We ran WC on beryllium manganese sulfide (BeMnS2) (I-42d) (at 3 GPa) and found that its net moment is 0.00 μB per atom.
We ran r2SCAN on vanadium nickel silicide (VNiSi3) (P2/m) (on the lattice of HfNiSi3) and found that its net moment is 0.38 μB per atom.
We ran rSCAN on molybdenum vanadium sulfide (Mo3VS8) (P-6m2) (+1.5% biaxial strain in the (0001) plane) and found that its net moment is 0.08 μB per atom.
When iron cobalt antimonide (FeCo6Sb) (P4/mmm) is calculated with PBEsol, the net moment is 1.24 μB per atom.